Simulation summary

When atomic H on Mo(110) is calculated with rev-vdW-DF2, the d(H_ads–Mo_surf), shortest is 1.93 Å.